First-principles data

At the DFT (r2SCAN) level, ZnGaAlTiN4 (Pc) shows a high-frequency dielectric constant ε∞ (r2SCAN) of 5.92. According to r2SCAN+rVV10 with HSE06 band edges, cubic LiCl (100) on tetragonal AlInAs2 (001) [zincblende (100)] has a ΔEv (LiCl relative to AlInAs2) of -3.52 eV and a ΔEc (LiCl relative to AlInAs2) of 2.97 eV. At the r2SCAN+rVV10 with HSE06 band edges level, the trigonal NiTe2 (0001)/tetragonal SnO2 (110) interface, coincidence cell 2 (remark: this method failed a lab check: a barrier's change between two metals on one substrate) shows a Schottky barrier to the conduction band of -0.323 eV and a Schottky barrier to the valence band of 3.18 eV. According to an optimally tuned hybrid (PBE-based, with a spin-orbit correction), Tl2Ge2O7 (P21/c) has a calculated Eg^dir − Eg (optimally tuned hybrid) of 0.33 eV. According to r2SCAN+rVV10, α-Ti2Se (100) with a bcc Li (110) overlayer has a W_sep of 1.64 J m⁻², a shortest interatomic distance across the interface of 2.54 Å and a Φ(Li) − Φ(Ti2Se) of -0.531 eV. At the DFT (r2SCAN) level, Zr2Te(0001) (P63/mmc) shows a surface formation energy of 1.1 J m⁻². At the DFT (r2SCAN) level, LuBN2 (R-3c) shows an average volume per atom of 10 A^3/atom. According to DFT (r2SCAN), Ba3O2Te (I4/mmm) has a high-frequency dielectric constant ε∞ (r2SCAN) of 4.66.